Cd2Zn4Se3Te3 (space group P3m1) was studied in GGA-PBEsol (remark: without LO-TO splitting), where its top zone-centre optical mode equals 222 1/cm.
PbCd2S3 (space group Imm2) (+4.5% uniaxial strain along [001]) was studied in r2SCAN meta-GGA, where its longest S–X distance (X = first-shell neighbor) equals 2.809 angstrom and its mean lateral strain ε_lat equals -1.958 %.